Computed values

[HLE16] RaBiO2I (Cmcm): hole mass (harmonic mean over directions) = 4.085 m_e